## hexagonal GaN, $\mathrm{Cd_{Ga}}$-$\mathrm{B_{Ga}}$, charge 0, spin 1/2, about C1 symmetry, nucleus: Ga with 4 N at 1.93 to 2.00 Å, 4.39 Å from the atom with the most spin
r²SCAN on HSE06 geometries results
quadrupole coupling eQVzz/h of ⁶⁹Ga: 9.83 MHz
net spin on the atom (in its Voronoi cell): 0.010 electrons